We ran r2SCAN on La3Ge5 [Fdd2] and found that its energy of hydrogen adsorption with the regularized-restored SCAN (r²SCAN) functional is -0.318 eV, its r2SCAN-calculated adsorption energy E_ads for CO is -1.17 eV and its E_ads(H) − E_ads(CO) (r²SCAN) is 0.86 eV.
When CrNbI6 [P-31m] is calculated with r2SCAN, the crystal density is 4.77 g/cm^3, the signed distance to the hull of all other phases (positive above) is 41 meV atom⁻¹ and the cohesive energy of the solid is 2.79 eV/atom.
When the (0001) surface of Lu2Co3Al [#166] (slab: large) is calculated with r2SCAN, the energy of oxygen adsorption with the regularized-restored SCAN (r²SCAN) functional is -2.769 eV.
We ran r2SCAN+rVV10 on ordered CdTe0.8Se0.2 [#44] and found that its crystal density is 5.75 g/cm^3, its signed distance to the hull of all other phases (positive above) is 6 meV atom⁻¹ and its cohesive energy of the solid is 2.49 eV/atom.
We ran r2SCAN, with faces that a learned potential relaxed and DFT didn't on GaGeO2 [#166] and found that its E_form of a 5 nm particle from MLFF-relaxed slabs not re-relaxed in DFT is -1.376 eV/atom.
We ran r2SCAN on Nb3SiC [#63] and found that its crystal density is 7.35 g/cm^3, its signed distance to the hull of all other phases (positive above) is -1 meV atom⁻¹, its cohesive energy of the solid is 7.03 eV/atom and its density of states at the Fermi level is 0.44 per eV per atom.
When the (210) surface of ZrBe8Sn7As12P4 [#1] is calculated with r2SCAN, the surface energy is 0.85 J/m^2.
When Ta2NiRh5 [Pbam] is calculated with r2SCAN, the root-mean-square Fermi speed ⟨v_F²⟩^(1/2) is 3.56 10⁵ m/s, the Drude plasma frequency for E ∥ a is 3.98 eV, the plasma frequency along the b axis is 3.76 eV and the intraband plasma frequency for c-axis polarisation is 3.85 eV.